Relaxed structures from a DFT study of Be on Si's site next to P on C's site in SiC (P63mc)

They can include metastable forms and reference structures, such as a clean host or a free molecule. Learned potentials proposed many of the starting structures, and made any amorphous part.

A periodic cell (BeC199PSi199, net moment 1 μB), relaxed in DD-r2SCAN (15.1% exact exchange):
400
Lattice="15.3472 0 0 -7.6736 13.291 0 0 0 20.0951" pbc="T T T"
Si 6.139 0.001 -0.001
Si 9.209 0.001 -0.001
Si 7.674 2.659 -0.001
Si 6.139 5.317 -0.001
Si 4.604 7.975 -0.001
Si 7.673 7.975 -0.001
Si -3.069 10.634 -0.001
Si 0 10.634 -0.001
Si 3.07 10.633 -0.001
C 3.071 0 1.88
C 6.141 0.001 1.883
C 9.21 0.001 1.884
C -1.531 2.661 1.878
C 1.545 2.662 1.867
C 4.607 2.66 1.881
C 7.675 2.66 1.883
C 10.739 2.662 1.874
C 0.008 5.324 1.867
C 3.07 5.317 1.881
C 6.139 5.317 1.884
C 9.207 5.318 1.882
C 12.271 5.324 1.868
C -4.605 7.977 1.882
C -1.534 7.977 1.88
C 1.537 7.977 1.881
C 4.605 7.975 1.884
C 7.673 7.975 1.884
C -6.138 10.631 1.882
C -3.068 10.634 1.883
C 0.001 10.635 1.883
C 3.071 10.634 1.883
C 6.14 10.632 1.882
C 4.605 13.286 1.874
C 7.677 13.282 1.868
Si 0.024 1.761 2.473
Si 3.074 1.772 2.509
Si 6.139 1.773 2.511
Si 9.208 1.774 2.51
Si 12.267 1.766 2.478
Si 1.535 4.431 2.51
Si 4.604 4.431 2.512
Si 7.673 4.432 2.512
Si 10.743 4.434 2.504
Si -1.532 4.457 2.473
Si -3.07 7.094 2.508
Si 0.002 7.093 2.509
Si 3.069 7.088 2.512
Si 6.138 7.089 2.513
Si 9.208 7.09 2.511
Si -4.602 9.748 2.51
Si -1.534 9.748 2.512
Si 1.535 9.747 2.511
Si 4.605 9.746 2.512
Si 7.675 9.746 2.511
Si -6.134 12.403 2.508
Si -3.068 12.406 2.512
Si 0.001 12.406 2.513
Si 3.07 12.404 2.51
Si 6.142 12.403 2.504
C 0.031 1.754 4.351
C 3.074 1.771 4.394
C 6.141 1.773 4.401
C 9.212 1.776 4.403
C 12.265 1.765 4.372
C 1.533 4.43 4.398
C 4.603 4.43 4.402
C 7.673 4.432 4.403
C 10.742 4.435 4.398
C -1.535 4.466 4.351
C -3.07 7.094 4.399
C 0.001 7.093 4.394
C 3.068 7.088 4.402
C 6.138 7.088 4.403
C 9.208 7.091 4.402
C -4.602 9.749 4.399
C -1.533 9.749 4.401
C 1.536 9.749 4.401
C 4.605 9.746 4.403
C 7.675 9.746 4.402
C -6.135 12.402 4.399
C -3.067 12.406 4.401
C 0.004 12.408 4.403
C 3.074 12.407 4.403
C 6.142 12.403 4.398
Si -1.513 2.671 4.789
Si 3.073 0.003 5.025
Si 6.141 0.001 5.024
Si 9.212 0.002 5.025
Si 1.542 2.663 5.041
Si 4.603 2.657 5.022
Si 7.672 2.66 5.022
Si 10.743 2.668 5.018
Si -3.074 5.326 5.015
Si 0.008 5.321 5.041
Si 3.065 5.314 5.025
Si 6.135 5.316 5.024
Si 9.205 5.32 5.023
Si -4.605 7.98 5.022
Si -1.531 7.977 5.025
Si 1.532 7.975 5.022
Si 4.601 7.972 5.024
Si 7.672 7.974 5.024
Si -6.135 10.63 5.022
Si -3.067 10.635 5.024
Si 0.002 10.634 5.024
Si 3.07 10.631 5.022
Si 6.14 10.628 5.023
Si -7.668 13.283 5.016
Si 4.612 13.287 5.018
C 6.142 0 6.908
C 9.215 0.004 6.911
C 1.556 2.636 6.898
P -1.379 2.749 6.938
C 4.608 2.654 6.906
C 7.665 2.657 6.907
C 10.722 2.662 6.91
C -0.009 5.346 6.898
C 3.064 5.314 6.908
C 6.134 5.316 6.908
C 9.202 5.322 6.91
C -3.097 5.366 6.906
C -4.611 7.991 6.906
C -1.541 7.984 6.909
C 1.533 7.981 6.906
C 4.601 7.971 6.908
C 7.671 7.974 6.909
C -6.129 10.619 6.906
C -3.067 10.634 6.908
C 0.001 10.636 6.908
C 3.064 10.627 6.907
C 6.14 10.625 6.91
C -7.645 13.243 6.906
C -4.6 13.282 6.909
C 4.597 13.271 6.91
Si 1.545 0.9 7.542
Si 4.603 0.883 7.536
Si 7.673 0.885 7.539
Si 3.059 3.537 7.536
Si 6.131 3.546 7.539
Si 9.182 3.551 7.542
Si -1.518 6.205 7.542
Si 1.522 6.197 7.536
Si 4.596 6.198 7.537
Si 7.664 6.204 7.538
Si 10.724 6.237 7.539
Si -3.069 8.866 7.537
Si -0.004 8.862 7.536
Si 3.066 8.854 7.539
Si 6.135 8.853 7.538
Si 9.207 8.86 7.538
Si -4.6 11.517 7.537
Si -1.534 11.52 7.536
Si 1.533 11.519 7.539
Si 4.597 11.493 7.542
Si 7.694 11.486 7.539
Si 13.842 0.703 7.618
Si 10.745 0.888 7.552
Si 12.133 3.662 7.618
Be 0.338 3.74 7.69
C 1.533 0.881 9.433
C 4.603 0.884 9.427
C 7.673 0.886 9.428
C 10.746 0.888 9.438
C 3.068 3.541 9.427
C 6.135 3.543 9.428
C 9.202 3.545 9.431
C -1.54 6.204 9.433
C 1.53 6.203 9.427
C 4.599 6.2 9.427
C 7.668 6.202 9.428
C 10.736 6.209 9.43
C -3.072 8.862 9.428
C -0.002 8.861 9.427
C 3.066 8.859 9.428
C 6.135 8.857 9.428
C 9.205 8.859 9.429
C -4.605 11.517 9.428
C -1.535 11.519 9.427
C 1.534 11.519 9.428
C 4.601 11.513 9.431
C 7.676 11.51 9.43
C 13.814 0.857 9.47
C 0.014 3.553 9.46
C 12.253 3.561 9.47
Si 3.068 0 10.05
Si 6.136 -0.001 10.049
Si -1.51 2.673 10.043
Si 1.518 2.662 10.048
Si 4.597 2.657 10.048
Si -0.006 5.301 10.048
Si 3.061 5.312 10.046
Si 6.133 5.315 10.049
Si -1.536 7.974 10.05
Si 1.53 7.97 10.048
Si 4.6 7.971 10.049
Si 7.671 7.973 10.05
Si -3.07 10.633 10.049
Si -0.002 10.632 10.049
Si 9.206 -0.001 10.052
Si 7.667 2.657 10.052
Si 10.73 2.658 10.073
Si -3.073 5.336 10.07
Si 9.203 5.32 10.052
Si -4.606 7.979 10.052
Si -6.136 10.629 10.052
Si 3.065 10.628 10.052
Si 6.139 10.627 10.052
Si -7.659 13.279 10.07
Si 4.597 13.28 10.073
C 6.138 0 11.933
C 9.206 -0.001 11.936
C 1.539 2.652 11.942
C 4.603 2.656 11.933
C 7.671 2.657 11.935
C 10.736 2.656 11.947
C 13.806 2.655 11.934
C -3.073 5.323 11.946
C -0.003 5.323 11.942
C 3.066 5.315 11.932
C 6.136 5.316 11.933
C 9.206 5.317 11.934
C -4.606 7.976 11.936
C -1.537 7.977 11.935
C 1.532 7.975 11.933
C 4.602 7.973 11.933
C 7.672 7.974 11.933
C -6.139 10.631 11.936
C -3.07 10.633 11.933
C -0.001 10.633 11.933
C 3.067 10.631 11.935
C 6.137 10.631 11.934
C -7.67 13.285 11.946
C -4.603 13.289 11.935
C 4.599 13.286 11.947
Si 0.001 1.773 12.563
Si 3.068 1.77 12.564
Si 6.135 1.772 12.561
Si 9.203 1.77 12.568
Si 12.277 1.772 12.567
Si -1.534 4.431 12.563
Si 1.53 4.428 12.56
Si 4.6 4.429 12.56
Si 7.67 4.43 12.562
Si 10.74 4.432 12.567
Si -3.07 7.093 12.568
Si -0.002 7.089 12.564
Si 3.066 7.086 12.56
Si 6.136 7.087 12.561
Si 9.207 7.089 12.562
Si -4.604 9.747 12.563
Si -1.536 9.747 12.562
Si 1.532 9.745 12.561
Si 4.602 9.744 12.562
Si 7.673 9.746 12.562
Si -6.135 12.403 12.568
Si -3.07 12.405 12.562
Si -0.003 12.404 12.562
Si 3.065 12.402 12.568
Si 6.139 12.402 12.567
C -0.002 1.771 14.453
C 3.071 1.77 14.454
C 6.138 1.771 14.451
C 9.205 1.771 14.455
C 12.276 1.771 14.455
C -1.536 4.43 14.453
C 1.534 4.43 14.452
C 4.603 4.43 14.45
C 7.672 4.43 14.451
C 10.741 4.431 14.455
C -3.07 7.091 14.455
C -0.001 7.091 14.454
C 3.068 7.088 14.45
C 6.138 7.088 14.451
C 9.207 7.089 14.452
C -4.604 9.747 14.452
C -1.535 9.748 14.452
C 1.533 9.747 14.451
C 4.603 9.746 14.451
C 7.673 9.746 14.452
C -6.137 12.404 14.455
C -3.069 12.405 14.452
C -0.001 12.405 14.452
C 3.066 12.404 14.455
C 6.138 12.403 14.455
Si 0 0 15.072
Si 3.071 0 15.073
Si 6.138 0 15.072
Si 9.206 -0.001 15.074
Si 12.276 -0.001 15.073
Si -1.536 2.658 15.071
Si 1.535 2.658 15.07
Si 4.604 2.658 15.071
Si 7.671 2.658 15.073
Si 10.741 2.658 15.073
Si -3.07 5.317 15.072
Si 0 5.317 15.07
Si 3.068 5.316 15.069
Si 6.137 5.316 15.071
Si 9.206 5.317 15.072
Si -4.605 7.976 15.073
Si -1.535 7.977 15.073
Si 1.534 7.975 15.071
Si 4.602 7.974 15.071
Si 7.672 7.974 15.071
Si -6.139 10.632 15.073
Si -3.069 10.633 15.072
Si -0.001 10.633 15.072
Si 3.068 10.631 15.073
Si 6.138 10.631 15.072
C 0 -0.001 16.955
C 3.071 -0.001 16.956
C 6.139 0 16.956
C 9.207 0 16.957
C 12.277 -0.001 16.956
C -1.535 2.658 16.955
C 1.535 2.658 16.954
C 4.605 2.658 16.955
C 7.673 2.658 16.956
C 10.742 2.659 16.956
C -3.07 5.318 16.955
C 0 5.318 16.954
C 3.07 5.317 16.953
C 6.138 5.317 16.955
C 9.206 5.317 16.955
C -4.605 7.976 16.955
C -1.535 7.976 16.956
C 1.535 7.976 16.955
C 4.604 7.975 16.955
C 7.673 7.975 16.955
C -6.139 10.632 16.955
C -3.069 10.633 16.956
C 0 10.633 16.956
C 3.069 10.632 16.956
C 6.138 10.631 16.955
Si 1.536 0.886 17.58
Si 4.605 0.887 17.584
Si 7.673 0.887 17.584
Si 10.742 0.886 17.582
Si 13.813 0.886 17.58
Si 0.001 3.545 17.579
Si 3.071 3.545 17.58
Si 6.138 3.545 17.584
Si 9.207 3.545 17.582
Si 12.277 3.545 17.58
Si -1.535 6.204 17.58
Si 1.536 6.204 17.58
Si 4.604 6.203 17.583
Si 7.672 6.203 17.583
Si 10.741 6.204 17.581
Si -3.07 8.862 17.583
Si 0 8.861 17.584
Si 3.07 8.861 17.584
Si 6.138 8.86 17.583
Si 9.207 8.861 17.583
Si -4.604 11.519 17.583
Si -1.535 11.519 17.584
Si 1.534 11.519 17.584
Si 4.604 11.517 17.582
Si 7.674 11.517 17.581
C 1.536 0.886 19.469
C 4.605 0.887 19.473
C 7.674 0.887 19.474
C 10.743 0.887 19.472
C 13.813 0.886 19.47
C 0.002 3.546 19.468
C 3.073 3.547 19.468
C 6.14 3.545 19.473
C 9.207 3.546 19.471
C 12.278 3.546 19.47
C -1.534 6.205 19.469
C 1.538 6.205 19.468
C 4.605 6.203 19.473
C 7.673 6.203 19.473
C 10.74 6.205 19.469
C -3.07 8.862 19.473
C 0.001 8.862 19.473
C 3.071 8.862 19.473
C 6.139 8.86 19.473
C 9.207 8.861 19.473
C -4.604 11.519 19.473
C -1.534 11.52 19.474
C 1.535 11.52 19.474
C 4.605 11.517 19.471
C 7.674 11.516 19.469
Si 3.071 0 20.092
Si -1.533 2.66 20.084
Si 1.54 2.661 20.083
Si 4.606 2.659 20.093
Si 10.741 2.661 20.085
Si -3.073 5.321 20.083
Si 0.005 5.32 20.083
Si 3.071 5.318 20.092
Si 9.207 5.318 20.092
Si -4.605 7.976 20.092
Si -1.535 7.976 20.092
Si 1.536 7.976 20.093
Si -6.138 10.632 20.092
Si 6.14 10.631 20.092
Si -7.671 13.287 20.083
Si 4.605 13.289 20.085

A periodic cell (BeC199PSi199, charge -1), relaxed in DD-r2SCAN (15.1% exact exchange):
400
Lattice="15.3472 0 0 -7.6736 13.291 0 0 0 20.0951" pbc="T T T"
Si 3.069 0 -0.001
Si 6.138 0 0.001
Si 9.208 0 -0.001
Si 4.604 2.659 0
Si 7.673 2.659 -0.001
Si 3.07 5.317 0.001
Si 6.138 5.317 0.001
Si 9.207 5.318 -0.002
Si -4.605 7.975 -0.001
Si -1.535 7.975 -0.001
Si 1.536 7.975 0
Si 4.604 7.974 0.001
Si 7.673 7.975 0
Si -6.139 10.632 -0.001
Si -3.07 10.633 0
Si 0 10.633 0.001
Si 3.07 10.632 -0.001
Si 6.139 10.632 -0.002
C 3.07 0 1.88
C 6.139 0 1.883
C 9.208 0 1.882
C -1.534 2.659 1.878
C 1.543 2.662 1.869
C 4.606 2.659 1.881
C 7.673 2.659 1.882
C 10.736 2.661 1.87
C 0.007 5.322 1.869
C 3.069 5.317 1.883
C 6.139 5.317 1.884
C 9.207 5.318 1.882
C 12.272 5.322 1.87
C -4.605 7.976 1.882
C -1.535 7.976 1.88
C 1.536 7.976 1.881
C 4.604 7.975 1.884
C 7.673 7.975 1.884
C -6.139 10.632 1.882
C -3.069 10.633 1.883
C 0 10.633 1.883
C 3.07 10.632 1.882
C 6.139 10.632 1.882
C 4.603 13.284 1.87
C 7.675 13.284 1.87
Si 0.021 1.764 2.485
Si 3.072 1.773 2.515
Si 6.137 1.773 2.513
Si 9.206 1.773 2.51
Si 12.263 1.764 2.481
Si 1.534 4.43 2.519
Si 4.602 4.43 2.516
Si 7.672 4.431 2.513
Si 10.743 4.432 2.507
Si -1.532 4.453 2.485
Si -3.069 7.092 2.511
Si 0.002 7.091 2.515
Si 3.068 7.088 2.516
Si 6.138 7.088 2.515
Si 9.208 7.09 2.513
Si -4.603 9.748 2.512
Si -1.535 9.746 2.514
Si 1.534 9.746 2.513
Si 4.604 9.746 2.513
Si 7.674 9.747 2.513
Si -6.136 12.404 2.511
Si -3.07 12.406 2.514
Si -0.001 12.405 2.513
Si 3.068 12.403 2.51
Si 6.14 12.405 2.507
C 0.026 1.758 4.359
C 3.073 1.772 4.395
C 6.14 1.772 4.4
C 9.206 1.773 4.4
C 12.254 1.759 4.361
C 1.534 4.43 4.402
C 4.604 4.43 4.402
C 7.673 4.431 4.403
C 10.741 4.432 4.399
C -1.535 4.461 4.359
C -3.071 7.092 4.4
C 0.001 7.092 4.395
C 3.069 7.089 4.402
C 6.139 7.089 4.403
C 9.208 7.09 4.403
C -4.603 9.748 4.4
C -1.535 9.748 4.402
C 1.534 9.748 4.4
C 4.604 9.746 4.403
C 7.674 9.747 4.403
C -6.137 12.403 4.4
C -3.069 12.405 4.402
C 0.001 12.406 4.402
C 3.069 12.403 4.4
C 6.139 12.403 4.399
Si -1.531 2.661 4.815
Si 3.07 0.006 5.029
Si 6.138 0.001 5.024
Si 9.208 0 5.024
Si 4.602 2.657 5.029
Si 7.669 2.658 5.024
Si 10.738 2.662 5.019
Si -3.07 5.321 5.022
Si 3.064 5.314 5.032
Si 6.135 5.315 5.027
Si 9.206 5.318 5.025
Si -4.603 7.978 5.024
Si -1.529 7.973 5.029
Si 1.532 7.974 5.029
Si 4.601 7.972 5.027
Si 7.673 7.974 5.025
Si -6.136 10.633 5.024
Si -3.068 10.634 5.025
Si 0 10.632 5.024
Si 3.067 10.63 5.024
Si 6.139 10.631 5.025
Si -7.671 13.289 5.022
Si 4.605 13.286 5.019
Si 1.542 2.666 5.066
Si 0.011 5.319 5.066
C 6.14 -0.001 6.908
C 9.208 0 6.909
C 1.59 2.649 6.907
P -1.403 2.735 6.943
C 4.623 2.66 6.909
C 7.663 2.658 6.907
C 10.7 2.659 6.909
C 3.073 5.319 6.909
C 6.139 5.318 6.909
C 9.203 5.321 6.91
C -3.094 5.359 6.907
C 0.02 5.369 6.907
C -4.61 7.989 6.906
C -1.54 7.98 6.91
C 1.545 7.99 6.909
C 4.605 7.974 6.909
C 7.673 7.975 6.909
C -6.13 10.621 6.906
C -3.069 10.634 6.908
C -0.001 10.635 6.908
C 3.064 10.625 6.907
C 6.14 10.627 6.91
C -7.65 13.249 6.907
C -4.602 13.284 6.91
C 4.583 13.254 6.909
Si 1.541 0.924 7.537
Si 4.601 0.89 7.533
Si 7.67 0.886 7.536
Si 10.739 0.884 7.546
Si 3.061 3.53 7.527
Si 6.134 3.543 7.536
Si 9.178 3.545 7.538
Si -1.499 6.189 7.537
Si 1.518 6.203 7.527
Si 4.596 6.198 7.536
Si 7.668 6.204 7.537
Si 10.732 6.231 7.537
Si -3.065 8.863 7.536
Si 0.001 8.857 7.533
Si 3.066 8.857 7.536
Si 6.137 8.856 7.537
Si 9.209 8.861 7.537
Si -4.601 11.522 7.536
Si -1.535 11.519 7.535
Si 1.532 11.516 7.536
Si 4.589 11.493 7.538
Si 7.692 11.496 7.537
Si 13.817 0.711 7.601
Si 12.128 3.637 7.601
Be 0.262 3.696 7.646
C 1.533 0.887 9.434
C 4.604 0.886 9.427
C 7.673 0.886 9.428
C 10.744 0.887 9.436
C 3.074 3.544 9.428
C 6.138 3.544 9.429
C 9.201 3.544 9.43
C -1.535 6.201 9.434
C 1.536 6.207 9.428
C 4.604 6.203 9.427
C 7.672 6.203 9.428
C 10.739 6.209 9.429
C -3.07 8.862 9.428
C 0 8.861 9.427
C 3.069 8.861 9.429
C 6.138 8.859 9.428
C 9.208 8.861 9.429
C -4.604 11.519 9.428
C -1.535 11.519 9.427
C 1.534 11.519 9.428
C 4.6 11.513 9.43
C 7.677 11.513 9.429
C 13.81 0.857 9.465
C 0.02 3.556 9.48
C 12.251 3.557 9.465
Si 3.064 0.006 10.045
Si 6.135 0.001 10.046
Si 9.206 -0.001 10.049
Si -1.501 2.678 10.029
Si 1.516 2.676 10.043
Si 4.596 2.661 10.045
Si 7.667 2.659 10.05
Si 0.006 5.292 10.043
Si 3.062 5.313 10.039
Si 6.135 5.316 10.046
Si 9.206 5.319 10.048
Si -4.604 7.978 10.049
Si -1.533 7.968 10.045
Si 1.533 7.967 10.045
Si 4.602 7.972 10.046
Si 7.673 7.975 10.047
Si -6.136 10.632 10.049
Si -3.07 10.633 10.046
Si -0.002 10.63 10.046
Si 3.067 10.628 10.05
Si 6.14 10.63 10.048
Si 10.733 2.659 10.068
Si -3.068 5.33 10.061
Si -7.661 13.286 10.061
Si 4.6 13.283 10.068
C 3.071 -0.001 11.934
C 6.138 0 11.933
C 9.206 -0.001 11.935
C 1.544 2.653 11.945
C 4.605 2.657 11.934
C 7.672 2.657 11.935
C 10.736 2.656 11.946
C 13.806 2.655 11.933
C -3.071 5.322 11.943
C 0 5.328 11.945
C 3.069 5.316 11.932
C 6.138 5.316 11.933
C 9.207 5.317 11.934
C -4.604 7.976 11.935
C -1.535 7.977 11.934
C 1.534 7.977 11.934
C 4.603 7.974 11.933
C 7.673 7.975 11.933
C -6.138 10.633 11.935
C -3.069 10.633 11.933
C -0.001 10.633 11.933
C 3.067 10.633 11.935
C 6.138 10.632 11.934
C -7.67 13.288 11.943
C 4.598 13.287 11.946
Si 0.002 1.777 12.557
Si 3.068 1.773 12.563
Si 6.136 1.772 12.56
Si 9.204 1.771 12.566
Si 12.28 1.774 12.563
Si -1.529 4.43 12.557
Si 1.531 4.429 12.558
Si 4.6 4.43 12.557
Si 7.672 4.43 12.56
Si 10.743 4.432 12.563
Si -3.067 7.091 12.564
Si 0 7.088 12.563
Si 3.066 7.086 12.557
Si 6.137 7.088 12.559
Si 9.208 7.089 12.56
Si -4.603 9.748 12.56
Si -1.535 9.746 12.559
Si 1.533 9.745 12.56
Si 4.603 9.746 12.56
Si 7.674 9.747 12.56
Si -6.136 12.406 12.564
Si -3.071 12.405 12.559
Si -0.002 12.404 12.56
Si 3.066 12.403 12.566
Si 6.14 12.405 12.563
C -0.001 1.772 14.453
C 3.073 1.77 14.456
C 6.139 1.772 14.452
C 9.206 1.771 14.455
C 12.276 1.771 14.455
C -1.536 4.43 14.452
C 1.535 4.431 14.453
C 4.604 4.43 14.451
C 7.673 4.43 14.451
C 10.742 4.431 14.454
C -3.069 7.091 14.454
C -0.001 7.093 14.456
C 3.069 7.089 14.451
C 6.138 7.089 14.451
C 9.208 7.089 14.451
C -4.604 9.747 14.452
C -1.535 9.748 14.451
C 1.534 9.748 14.452
C 4.603 9.747 14.451
C 7.674 9.747 14.451
C -6.137 12.404 14.454
C -3.069 12.405 14.451
C -0.001 12.405 14.451
C 3.067 12.404 14.455
C 6.138 12.404 14.454
Si 0 0.001 15.07
Si 3.071 0 15.072
Si 6.138 0 15.071
Si 9.206 -0.001 15.073
Si 12.277 0 15.071
Si -1.535 2.659 15.069
Si 1.535 2.659 15.068
Si 4.604 2.658 15.071
Si 7.672 2.658 15.071
Si 10.742 2.658 15.071
Si -3.068 5.317 15.07
Si 0 5.317 15.068
Si 3.068 5.316 15.069
Si 6.137 5.316 15.07
Si 9.207 5.317 15.07
Si -4.604 7.976 15.071
Si -1.534 7.976 15.072
Si 1.534 7.975 15.071
Si 4.603 7.974 15.07
Si 7.673 7.975 15.07
Si -6.138 10.633 15.071
Si -3.069 10.633 15.071
Si -0.001 10.633 15.071
Si 3.068 10.632 15.071
Si 6.138 10.632 15.07
C 0 -0.001 16.955
C 3.07 -0.001 16.956
C 6.139 0 16.956
C 9.207 0 16.956
C 12.277 -0.001 16.955
C -1.535 2.658 16.954
C 1.535 2.658 16.954
C 4.605 2.659 16.956
C 7.672 2.659 16.955
C 10.742 2.659 16.955
C -3.07 5.318 16.955
C 0 5.318 16.954
C 3.07 5.317 16.954
C 6.139 5.317 16.955
C 9.207 5.317 16.954
C -4.605 7.976 16.955
C -1.535 7.976 16.956
C 1.535 7.976 16.956
C 4.604 7.975 16.955
C 7.673 7.975 16.955
C -6.139 10.632 16.955
C -3.07 10.633 16.956
C 0 10.633 16.956
C 3.069 10.632 16.955
C 6.139 10.632 16.954
Si 1.535 0.887 17.582
Si 4.604 0.887 17.584
Si 7.673 0.887 17.584
Si 10.742 0.886 17.582
Si 13.813 0.886 17.581
Si 0.001 3.545 17.58
Si 3.07 3.545 17.581
Si 6.138 3.545 17.584
Si 9.207 3.545 17.581
Si 12.278 3.545 17.58
Si -1.534 6.203 17.582
Si 1.536 6.203 17.581
Si 4.604 6.203 17.584
Si 7.673 6.203 17.583
Si 10.742 6.204 17.581
Si -3.07 8.861 17.584
Si 0 8.861 17.584
Si 3.07 8.86 17.584
Si 6.138 8.86 17.583
Si 9.208 8.861 17.583
Si -4.604 11.519 17.584
Si -1.535 11.519 17.584
Si 1.534 11.518 17.584
Si 4.604 11.517 17.581
Si 7.674 11.518 17.581
C 1.536 0.886 19.47
C 4.605 0.887 19.473
C 7.673 0.887 19.474
C 10.742 0.886 19.47
C 13.813 0.885 19.469
C 0.001 3.545 19.469
C 3.072 3.546 19.469
C 6.139 3.545 19.473
C 9.206 3.546 19.47
C 12.277 3.545 19.469
C -1.535 6.204 19.47
C 1.538 6.204 19.469
C 4.605 6.203 19.473
C 7.673 6.203 19.473
C 10.74 6.204 19.469
C -3.07 8.861 19.473
C 0 8.861 19.473
C 3.07 8.861 19.473
C 6.139 8.86 19.473
C 9.207 8.861 19.473
C -4.604 11.519 19.473
C -1.535 11.519 19.474
C 1.535 11.519 19.474
C 4.604 11.516 19.47
C 7.673 11.516 19.469
Si -1.534 2.659 20.089
Si 1.539 2.661 20.088
Si 10.74 2.661 20.086
Si -3.072 5.32 20.087
Si 0.004 5.319 20.088
Si -7.672 13.288 20.087
Si 4.604 13.288 20.086
